Calculated properties

Formula  Space group  Case  Theory  Remark  Result
ordered Ge0.875Si0.125  P3m1  -  PBE0@PBE  -  calculated smallest direct gap 1.300 eV
In2Ga5As2Sb5  Cm  +1% biaxial strain in the (100) plane  PBEsol  -  lattice constant a 18.62 Å; lattice constant b 4.360 Å; lattice constant c 10.68 Å; density 5.516 g/cm³; mean distance to the nearest neighbour 2.592 Å; shortest distance from Ga to its first shell of neighbours 2.484 Å
W2MoSe9  Cmmm  -  PBE  -  density of states within about 0.4 eV of the Fermi level 0.825 states/eV per atom
CdZn3Se4  P-43m  -  PET-MAD-S 1.6 (machine-learned potential)  -  shear modulus (Hill average) 25.15 GPa; Young's modulus (Hill average) 65.78 GPa; elastic constant C11 78.57 GPa; elastic constant C12 46.19 GPa; elastic constant C44 33.80 GPa
ordered PtGe0.25Si0.75  Pm  +0.5% uniaxial strain along [010]  PET-MAD-S 1.6 (machine-learned potential)  -  energy relative to the unstrained cell 0.066 meV/atom; uniaxial stress, positive in tension 0.360 GPa
Gd3AlC  Pm-3m  +1% biaxial strain in the (001) plane  revPBE  -  calculated band gap 0.00 eV
BaLa2ZrO6  P21/c  -2% uniaxial strain along [010]  PET-OMat-S (machine-learned potential)  -  volume 17.5 Å³ per atom
ordered Cs0.5Li0.5Cl0.5I0.5  R3m  -  LDA  -  volume 30.6 Å³ per atom
Ga5AlP2As4  R3  -  GFN1-xTB (tight binding)  -  volume 23.1 Å³ per atom
Ta3Hf2C5  I4/mmm  -  PET-MAD-S 1.6 (machine-learned potential)  -  formation energy -0.89 eV per atom
SnPtS2Se2  -  two-dimensional crystal, +0.5% uniaxial strain in its plane, at right angles to a shortest lattice vector  PBEsol  -  hole mass (harmonic mean over directions) 0.390 m_e; energy relative to the unstrained cell 0.177 meV/atom; uniaxial stress, positive in tension 0.366 N/m
rock salt TiC  Fm-3m  at 4 GPa  MEAM (force field)  without LO-TO splitting  highest zone-center phonon frequency 692 cm⁻¹
Ga6P5As  Pmm2  -  PBEsol+D3(BJ)  -  volume 20.5 Å³ per atom
GaAl2PAs2  P3m1  -2.4% biaxial strain in the (0001) plane  PBEsol  -  volume 21.2 Å³ per atom
In3Al2GaP3As3  Cm  -3% uniaxial strain along [001], other dimensions held  PBEsol  -  hole mass (harmonic mean over directions) 0.242 m_e; energy relative to the unstrained cell 8.764 meV/atom; uniaxial stress, positive in tension -3.891 GPa
PbSnO2  P4mm  -  rev-vdW-DF2  -  volume 19.0 Å³ per atom